| crystal | case | theory | remark | E_ads before reaction (negative = bound) [eV] | E_rxn (separated products vs. separated reactants) [eV] | reaction energy from separated reactants to adsorbed products, before desorption [eV] | E_des of the gaseous product [eV] |
|---|---|---|---|---|---|---|---|
| H-terminated Si(110) | reaction Si3H8(g) + H* → SiH3* + Si2H6(g) (exchange with a surface group; the molecule's Si atom gives one of its own H atoms to the leaving group, and takes the surface's) at a surface Si atom, cell cross-section 1.25 nm² parallel to the surface | ωB97M-V//r²SCAN+rVV10 with a CCSD(T) cluster correction | not checked against measurements | -0.43 | -0.20 | -0.46 | 0.26 |